DFT results

monoclinic Zn3Mg4O7 in Cm, -1.5% uniaxial strain parallel to [001] by DFT-PBEsol (remark: doubtful) -> mh* (harmonic average over directions) 1.361 m_e
Ba2TiSnO6 in P4/mmm by WC (remark: doubtful) -> mh* (harmonic average over directions) 1.104 m_e
B2 RbCl, ε_biax = +1% in the (110) plane by DFT-PBE (remark: doubtful) -> mh* (harmonic average over directions) 1.467 m_e
ZnB2I8 in P-3m1 by DFT (LDA) (remark: doubtful) -> mh* (harmonic average over directions) 1.109 m_e